Compound  Space group  System  Theory  Result
PtCaGe (001) surface  P2_1/c  3.5-Å-thick slab  DFT (r2SCAN)  mean nearest-neighbour distance 2.505 Å; z_max − z_min of the slab's atomic positions 2.196 Å; shortest interatomic distance 2.360 Å
InHf2N  R-3m  -  optB86b-vdW  density of states within about 0.4 eV of the Fermi energy 0.380 states/eV per atom
Fe5Si3  P63/mcm  Pd substituting for Si, 8.33% Pd  DFT (r2SCAN)  density of states within about 0.4 eV of the Fermi energy 0.650 states/eV per atom; spin polarization P close to the Fermi level -56.78 %; net spin magnetic moment per cell 39.65 μB; largest local magnetic moment (spin contribution) 2.705 μB
GaZn2Rh (010) surface  P2_1/m  6.2-Å-thick slab  DFT (r2SCAN)  surface energy 1.3 J/m²
Ga2BP3 (010) surface  Cm  16.3-Å-thick slab  DFT (r2SCAN)  calculated VBM–CBM gap 0.4 eV
MoIr  -  (110) film, about 10 Å thick ({100} on the underlying cubic axes), with Rh for the outermost Ir  vdW-DF-cx  work function 4.6 eV
BiZnPd6  P4/mmm  Pb-on-Bi substitution (PbBi), substituted fraction x = 1/4  r²SCAN+SOC  density of states within about 0.4 eV of the Fermi energy 0.692 states/eV per atom
BiInAuAgSn  P3m1  -  DFT (PBEsol)  density of states within about 0.4 eV of the Fermi energy 0.420 states/eV per atom